Simulation summary

When Si₄BC₄P (R3m, #160) (temperature: 300) is calculated with r2SCAN, the lattice thermal conductivity in its best direction at 300 K by the Boltzmann equation in r2SCAN is 390.46 W/(m K), the mean lattice thermal conductivity with one isotope of each element at 300 K by the Boltzmann equation in r2SCAN is 404.83 W/(m K), the share of the heat-carrying phonons' scattering that is by four-phonon collisions at 300 K by the Boltzmann equation in r2SCAN is 1.3 %, the free path beyond which half of the heat is carried at 300 K by the Boltzmann equation in r2SCAN is 472.6 nm, the lattice thermal conductivity along a at 300 K by the Boltzmann equation in r2SCAN is 390.46 W/(m K) and the lattice thermal conductivity along b at 300 K by the Boltzmann equation in r2SCAN is 390.46 W/(m K).
When the (110) surface of Ta3Ge (P42/n) is calculated with r2SCAN, the work function is 3.74 eV.